## Mn0.5Fe0.5Sn2 (space group I4/mcm), random-alloy phase
r²SCAN results
⟨dNN(Mn–Mn)⟩: 2.76 angstrom
mean separation between nearest-neighbor manganese and iron atoms: 2.72 angstrom
mean separation between nearest-neighbor manganese and tin atoms: 2.86 angstrom
⟨dNN(Fe–Fe)⟩: 2.68 angstrom
mean separation between nearest-neighbor iron and tin atoms: 2.83 angstrom

## Au0.492Ag0.508 (space group Fm-3m), random-alloy phase
r²SCAN results
⟨dNN(Au–Au)⟩: 2.91 angstrom
mean separation between nearest-neighbor gold and silver atoms: 2.91 angstrom
⟨dNN(Ag–Ag)⟩: 2.91 angstrom

## Y0.933Ru0.067N (space group Fm-3m), random-alloy phase
r²SCAN results
mean separation between nearest-neighbor yttrium and nitrogen atoms: 2.43 angstrom
mean separation between nearest-neighbor ruthenium and nitrogen atoms: 2.34 angstrom

## GaTe0.364S0.636 (space group P63/mmc), random-alloy phase
r²SCAN+rVV10 results
mean separation between nearest-neighbor gallium and tellurium atoms: 2.63 angstrom
mean separation between nearest-neighbor gallium and sulfur atoms: 2.35 angstrom

## Ca0.75Y0.25Mo6S8 (space group R-3), random-alloy phase
r²SCAN results
mean separation between nearest-neighbor calcium and sulfur atoms: 3.01 angstrom
mean separation between nearest-neighbor yttrium and sulfur atoms: 2.95 angstrom

## Sr0.5La0.5Al4 (space group I4/mmm), random-alloy phase
r²SCAN results
mean separation between nearest-neighbor strontium and aluminum atoms: 3.47 angstrom
mean separation between nearest-neighbor lanthanum and aluminum atoms: 3.46 angstrom

## Gd2MoTiO7 (space group I41/a), random-alloy phase
r²SCAN+U results
mean separation between nearest-neighbor molybdenum and oxygen atoms: 2.04 angstrom
mean separation between nearest-neighbor titanium and oxygen atoms: 1.97 angstrom

## Nb3Te0.5Rh0.5 (space group Pm-3n), random-alloy phase
r²SCAN results
mean separation between nearest-neighbor niobium and tellurium atoms: 2.94 angstrom
mean separation between nearest-neighbor niobium and rhodium atoms: 2.89 angstrom